Simulation summary

LDA predicts that AgCrO2 (silver chromite) in C2/m, No. 12 has a calculated band gap of 0.47 eV. In the lab, AgCrO2 (R-3m) shows a band gap of 1.68 eV.
PBEsol predicts that AlGa2N4Sb in P-42m, No. 111 has a density of 5.580 g/cc, a mean nearest-neighbour distance of 1.979 Å, an a of 4.695 Å, a unit cell dimension c of 4.646 Å and an average distance from the Sb site to its 4 nearest neighbors of 2.214 Å.
PBEsol gives LiF (lithium fluoride) in Pm-3m, No. 221 (under 6 GPa) an enthalpy difference with respect to the B1 phase of 284.3 meV per atom.
HSE06 gives a sheet of TiSnS4 (+2% biaxial strain in its plane) an EA of 6.21 eV.